Simulation summary

With PBE+D3(BJ), we obtain for La4S3Se3 in Pmc21 a lattice constant a of 4.151 Å, a lattice constant b of 11.00 Å and a lattice constant c of 11.36 Å.

With DFT (PBEsol), we obtain for the (11-20) surface of CdHgSTe in P3m1 (6.6 Å film) a mean distance to the nearest neighbour of 2.552 Å, a distance between the film's outermost nuclei of 4.992 Å and a shortest distance between two atoms of 2.456 Å.